Simulation summary

Formula; Symmetry; System; Theory; Remark; Result
EtOH adsorbed on hydroxylated wurtzite ZnO(10-10), with 3.0 terminal OH, 3.0 bridging OH and 3.0 H2O per nm²; -; 0.75 intact molecules per nm²; HSE06-D3//r2SCAN+rVV10; not checked against measurements; binding energy to the surface (negative if bound) -0.77 eV
Mg-substituted wurtzite ZnO (50% cation-site substitution); -; (0001) film, -2% biaxial strain, Zn24Mg24O48 SQS cell, homogeneous polarization switching via the h-BN-like structure; HSE06 on r2SCAN+rVV10 geometries; not checked against measurements; energy barrier to polarisation reversal, ΔEb 334.0 meV per formula unit
clean ruthenium (0001) surface; -; "reaction Hf(OtBu)4 → C16H35HfO4* + H* (by C-H scission; Hf(OtBu)4 = tetrakis(tert-butoxo)hafnium) at a full inhibitor layer of butylphosphonic acid (bound by BuPO3H2 → PC4H10O3* + ½ H2; 5.7 per nm²), 1.57 nm² supercell, gas pressure 10 Pa"; transition-state theory on r2SCAN+rVV10; "not checked against measurements; a surface atom is drawn up, over an unknown barrier; from a constrained structure, not a true saddle; its electronic state is in doubt; the reference layer relaxed to a lower form; with estimated vibrations"; "log10 of the prefactor of the reaction from the adsorbed state in s⁻¹ at 250 °C 11.4; log10[k(250 °C)/s⁻¹] for the adsorbed precursor state reacting -73.0"
non-crystalline Ga-Zn oxide of metal composition Ga:Zn = 2:1; -; Ga atom (bonded to 4 O at 1.82 to 1.86 Å) (the higher in coupling of 2 such), defect-free, melt-quenched sample 1; LAK on r2SCAN geometries; "such values missed their lab check; a learned potential made the glass"; ⁷¹Ga C_Q 13.1 MHz
cubic Rh; Fm-3m; suspended (110)-oriented film, 0.67 nm in thickness,, d = 5 ML, current parallel to [1-10], T = 300 K; RPBE on rescaled r2SCAN geometries; "not checked against measurements; functionals differ widely on its moments"; "Sharvin conductance per width GSh/W at a Fermi-level offset of -0.2 eV 14.2 G₀/nm; Sharvin conductance per width GSh/W at a Fermi-level offset of -0.1 eV 14.6 G₀/nm; Sharvin conductance per width GSh/W at a Fermi-level offset of +0.1 eV 15.2 G₀/nm; Sharvin conductance per width GSh/W at a Fermi-level offset of +0.2 eV 15.7 G₀/nm"
the gas-phase dissociative ionization e⁻ + Nb(NtBu)F → Nb(NtBu)⁺ + F + 2 e⁻; -; -; B2GP-PLYP-D3(BJ)//ωB97X-D3(BJ); not checked against measurements; thermochemical threshold at 0 K 12.42 eV
bare W(110); -; "reaction Mo(MeCp)(CO)2(NO) → O* + C8H7MoNO2* (Mo(MeCp)(CO)2(NO) = dicarbonyl(methylcyclopentadienyl)(nitrosyl)molybdenum) at a full inhibitor layer of aniline (bound by aniline → C6H6N* + ½ H2; 2.0 per nm²), 1.48 nm² cell, gas at 10 Pa"; transition-state theory on rev-vdW-DF2//r2SCAN+rVV10; "not checked against measurements; an upper limit; with estimated vibrations"; lg of the reactive collision probability at the surface at 250 °C 0.0
amorphous Ga2O3; -; Ga atom (bonded to 4 O at 1.83 to 1.94 Å), defect-free, quenched sample 3; LAK on r2SCAN geometries; "such values missed their lab check; a learned potential made the glass"; ⁷¹Ga C_Q 21.0 MHz